First-principles data

r2SCAN+U gives MnPb$_2$TeO$_6$ (R3) a magnetization M of 0.00 μB/atom. hybrid DFT (HSE06) predicts that In$_2$Ba$_3$O$_5$Te (P4/mmm) has a magnetization M of 0.00 μB/atom. r2SCAN+rVV10 predicts that InTl$_3$Cl$_6$ (Fm-3m) has a magnetization M of 0.00 μB/atom. DFT (r2SCAN) predicts that Au$_4$K (Cmcm) has a magnetization M of 0.00 μB/atom. r2SCAN+rVV10 gives ScCaCs$_2$Br$_6$ (R3m) a magnetization M of 0.00 μB/atom. DFT-PBE gives Ba$_2$CN$_2$Cl$_2$ (Cmce) a magnetization M of 0.00 μB/atom. hybrid DFT (HSE06) predicts that SrNa$_2$P$_4$O$_{12}$ (C2) has a magnetization M of 0.00 μB/atom. r2SCAN+rVV10 predicts that Ca2AsN3 (Cmc21) has a magnetization M of 0.00 μB/atom. r2SCAN+rVV10 predicts that SnTiF$_8$ (Cmmm) has a magnetization M of 0.00 μB/atom. DFT (r2SCAN) gives cesium hexafluoroiodate(V) (CsIF$_6$) (Fm-3m) a magnetization M of 0.00 μB/atom. DFT (r2SCAN) gives RbLiBr2 (I-42d) a magnetization M of 0.00 μB/atom. DFT (r2SCAN) predicts that Al$_6$Pt$_5$Lu$_3$ (R-3m) has a magnetization M of 0.00 μB/atom. hybrid DFT (HSE06) gives Li4LuO2F3 (R3m) a magnetization M of 0.00 μB/atom. r2SCAN+U gives Fe$_3$Pb$_8$F$_{24}$ (P-1) (remark: the magnetic order is undecided) a magnetization M of 0.17 μB/atom. DFT (r2SCAN) predicts that Mg$_2$CsF$_5$ (Imma) has a magnetization M of 0.00 μB/atom. r2SCAN+U+rVV10 predicts that RuCrBr$_6$ (P-62m) has a magnetization M of 0.00 μB/atom. r2SCAN+rVV10 gives CaBaSb (Pnma) a magnetization M of 0.33 μB/atom. DFT (r2SCAN) predicts that CoCuCs$_3$O$_4$ (P-1) has a magnetization M of 0.00 μB/atom. DFT-PBE predicts that SrTcO3 (Pnma) has a magnetization M of 0.00 μB/atom. DFT (r2SCAN) gives Ni$_7$Sc$_4$Si$_6$ (Im-3m) a magnetization M of 0.00 μB/atom. DFT-PBE predicts that barium vanadium trisulfide (BaVS$_3$) (Cmmm) has a magnetization M of 0.00 μB/atom. DFT-PBE gives full-Heusler SnZrNi$_2$ a magnetization M of 0.00 μB/atom. DFT (r2SCAN) gives CoMnThAs$_2$ (I4/mmm) a magnetization M of 0.00 μB/atom. hybrid DFT (HSE06) gives Ni$_3$Rb$_2$Se$_4$ (Fddd) a magnetization M of 0.00 μB/atom.